Calculated properties

Task: estimate the rev-vdW-DF2 result for the reaction chd* → cyclo[CH2CHCHCHCHCH]* + H* on Rh(111) precovered with 1.3 hfac per nm² (1.57 nm² cell, chd: 1,3-cyclohexadiene, hfac: hexafluoroacetylacetonate).
Answer: C–H distance in the transition state, breaking bond 1.47 Å, modulus of the imaginary harmonic frequency of the transition structure on a rigid slab 833 cm⁻¹, net Bader charge on the adsorbate in the activated complex 0.09 e and zero-point energy correction to the forward activation energy -0.11 eV

Task: estimate the HSE06 result for Mg on Al's site in θ-Al2O3 (space group C2/m) (charge +1, spin 1, on the Al site with 6 O at a mean 1.93 Å, about Cs symmetry, nucleus: Al with 6 O at 1.87 to 1.97 Å, 1.97 Å from the atom with the most spin, mean of 2 alike) (remark: the isotropic part lacks core polarization).
Answer: smallest-magnitude principal component of A(²⁷Al) -6.53 MHz, intermediate-magnitude principal value of the ²⁷Al hyperfine tensor -8.21 MHz and largest-magnitude principal value of the ²⁷Al hyperfine tensor -8.27 MHz

Task: estimate the r²SCAN result for an H atom (neighbours In at 1.86 Å (which has 4 O), In at 2.06 Å (5 O); nearest O at 2.50 and 2.59 Å) at an O vacancy with one H 2.0 Å away (charge -1; as H on metal; the missing O was bonded to 1 In, 1 Ga and 1 Zn; the metals nearest to the vacant site are Zn at 1.6 Å, Ga at 1.7 Å, In at 2.3 Å, Zn at 3.4 Å and In at 3.4 Å) in amorphous In-Ga-Zn oxide (In:Ga:Zn = 5:1:6) (remark: such values missed their lab check, which had only other elements; a learned potential made the glass; it may ionize in a larger cell; metals trap two of the electrons, and in HSE06 such forms are almost never as stable as charge +1).
Answer: ²H quadrupolar coupling constant (C_Q) 0.057 MHz and quadrupolar asymmetry 0.14

Task: estimate the r²SCAN result for the C_As-C_As complex in zinc-blende boron arsenide (charge 0, Cs symmetry, local vibrational mode: the 4th highest of 12 found about its light atoms) (remark: the structure may be metastable in r2SCAN; a nearby empty level may soften the modes too much; further local modes may be missing; may lie within the host's longitudinal optical band).
Answer: mode frequency (harmonic) 752 cm⁻¹

Q: What does PBEsol on HSE06 geometries give for interstitial H (charge +1; 2.2 Å into the GaN from the interface at the Ga face (0001) of GaN; nearest its centre are H at 0.0 Å, N at 1.0 Å and Ga at 2.0 Å) in a stack of (0001) GaN capped with Al2O3 (remark: atoms' shifts narrowly missed their lab check; one small model of the interface; the glass has partly ordered)?
A: The change in initial-state N 1s binding energy caused by the defect at one atom 1.0 Å from its centre is 0.75 eV, the change in initial-state Ga 2p binding energy caused by the defect at one atom 2.0 Å from its centre is 1.23 eV, the change in initial-state Ga 2p binding energy caused by the defect at one atom 2.3 Å from its centre is 0.35 eV, the change in initial-state Ga 2p binding energy caused by the defect at one atom 2.4 Å from its centre is 0.39 eV, the change in initial-state N 1s binding energy caused by the defect at one atom 2.5 Å from its centre is 0.67 eV and the change in initial-state Ga 2p binding energy caused by the defect at one atom 2.6 Å from its centre is 0.45 eV.

Q: What does r²SCAN give for an O atom (neighbours Ga at 1.84 Å (which has 4 O), Zn at 1.94 Å (4 O), In at 2.13 Å (5 O); 2.44 Å from the defect) at an O vacancy with one H 2.4 Å away (charge -1; as H on metal; the missing O was bonded to 2 In, 1 Ga and 1 Zn; the metals nearest to the vacant site are In at 1.5 Å, In at 1.8 Å, Zn at 2.6 Å, Ga at 2.9 Å and Zn at 3.7 Å) in amorphous In-Ga-Zn oxide (In:Ga:Zn = 5:1:3) (remark: such values missed their lab check; a learned potential made the glass; it may ionize in a larger cell; metals trap two of the electrons, and in HSE06 such forms are almost never as stable as charge +1)?
A: The C_Q (e²qQ/h) of ¹⁷O is 6.35 MHz and the quadrupolar asymmetry is 0.14.

Q: What does transition-state theory with Eckart tunneling on r²SCAN-D4//ωB97X-D3(BJ) give for the ligand-exchange pathway from ZrF4 + SiH(CH3)3 to ZrHF3 + SiF(CH3)3 in the gas phase (remark: not checked against measurements)?
A: The log10 k at 100 °C (high-pressure limit, k in cm³ molecule⁻¹ s⁻¹) is -25.3, the log10 k at 200 °C (high-pressure limit, k in cm³ molecule⁻¹ s⁻¹) is -23.0, the log10 k at 300 °C (high-pressure limit, k in cm³ molecule⁻¹ s⁻¹) is -21.5 and the log10 k at 400 °C (high-pressure limit, k in cm³ molecule⁻¹ s⁻¹) is -20.4.

Q: What does RPBE on rescaled r²SCAN geometries (VASP) give for Sn on Au's site at the coherent twin boundary on (111) in Au (space group Fm-3m) (remark: not checked against measurements)?
A: The E_seg at the site nearest the fault plane, negative for binding is -0.039 eV.

Task: estimate the r²SCAN result for a Ga atom (bonded to 5 O; 3.21 Å from the defect) at an O vacancy (charge 0; the missing O was bonded to 2 Ga and 1 Zn; nearest metals Zn at 1.6 Å, Ga at 1.7 Å, Ga at 1.7 Å, Ga at 3.2 Å and Ga at 3.7 Å) in Ga-Zn-O in the amorphous phase (Ga:Zn at. ratio 5:1) (remark: not checked against measurements; a learned potential made the glass; with the core hole its sign may differ).
Answer: initial-state gallium 1s core-electron binding energy minus its mean value in the film without defects 0.26 eV and defect-induced initial-state shift in the Ga 1s binding energy of the same atom -0.03 eV

Task: estimate the harmonic transition-state theory on r²SCAN+rVV10//rev-vdW-DF2 result for SiH3CH3(ads) → CH3(ads) + SiH3(ads) on NiSi2(111) (Si termination, Ni precoverage 15.6 nm⁻²) (A = 1.15 nm²) (remark: the same calculation in rev-vdW-DF2 missed its lab check on clean surfaces' barriers).
Answer: log₁₀ of the forward rate constant k_f (s⁻¹) at 200 °C 4.6, log₁₀ of the forward rate constant k_f (s⁻¹) at 300 °C 6.0, log₁₀ of the forward rate constant k_f (s⁻¹) at 400 °C 7.0, log10 of the reverse rate constant in s⁻¹ at 300 °C, per site at unit coverages 7.3 and log10 of the reaction probability per gas-surface collision at 300 °C 0.0

Task: estimate the r²SCAN-D4/SMD//B3LYP-D4 result for the aqueous cleavage of the Si-N bond of Si(NHSiH3)(NH2)2-NH2 (a cluster model of silicon nitride) by water (3 further explicit waters, in pure water, associative path) (remark: this method missed its lab check).
Answer: second-intermediate free energy referenced to the free reactants (adduct, 25 °C) -14.8 kJ mol⁻¹ and Gibbs energy of the Si–N cleavage transition state (TS2) at 25 °C measured from the reactants at infinite separation -6.4 kJ mol⁻¹

Q: What does HSE06 give for the point defect Cd_Si in β-silicon nitride (space group P6_3/m) (charge -1, spin 1/2, about Cs symmetry, nucleus: Si with 4 N at 1.73 to 1.74 Å, 3.3 Å from the atom with the most spin, mean of 2 alike) (remark: the isotropic part lacks core polarization)?
A: The A_iso(²⁹Si) is 2.59 MHz and the anisotropic ²⁹Si hyperfine constant b (A∥ = a + 2b) is -0.47 MHz.

Q: What does B3LYP-D4/C-PCM give for the second intermediate in the aqueous cleavage of the Si-O bond of SiF3-OHf(OH)3 (a cluster model of a silicate of Hf) by HF with H3O⁺ (3 further explicit waters, etchant at 1 mol/L, its parts already together, associative path; at this point: adduct)?
A: The length of the Si–O bond to the leaving group is 1.701 Å.

Task: estimate the r²SCAN+rVV10 result for polar orthorhombic (Pca21) ZrO2 with Eu on 12.5% of the cation sites and compensating vacancies on 3.12% of the O sites (stress-free, one quasi-random Zr28Eu4O62 cell) (remark: a more distorted form of the stress-free polar phase is lower).
Answer: ECN(Eu) 6.9, d_mean(Eu), bond length 2.343 Å, ECN(Zr) 6.5, d_mean(Zr), bond length 2.138 Å, ECN(O) 3.3 and d_mean(O), bond length 2.151 Å

Q: What does r²SCAN give for an O atom (of a hydroxyl; neighbours Zn at 2.18 Å (which has 5 O), In at 2.27 Å (6 O), In at 2.37 Å (6 O); H at 0.970 Å; 0.97 Å from the defect) at interstitial H (charge -1; as a hydroxyl; nearest metals In at 2.4 Å, Zn at 2.5 Å, In at 2.7 Å, In at 2.9 Å and In at 2.9 Å) in In-Zn-O in the amorphous phase (In:Zn at. ratio 5:1) (remark: not checked against measurements; a learned potential made the glass; it may ionize in a larger cell; metals trap two of the electrons, and in HSE06 such forms are almost never as stable as charge +1; without the cell's charged background, about 0.2 eV higher per unit of positive charge; with the core hole its sign may differ)?
A: The initial-state oxygen 1s core-electron binding energy minus its mean value in the film without defects is 0.63 eV and the defect-induced initial-state shift in the O 1s binding energy of the same atom is 0.18 eV.

Q: What does BEEF-vdW on rescaled rev-vdW-DF2 geometries give for inward migration of C at the Al3Ta(110) surface with Al termination (C areal density 1.4 nm⁻², from the energetically preferred site in the top 2.15 Å to that 2.15–5 Å below the surface) (remark: not checked against measurements; a whole plane shifted sideways, so it may depend on the slab's size; a lower route may have been missed)?
A: The overall energy barrier without zero-point correction is 2.48 eV.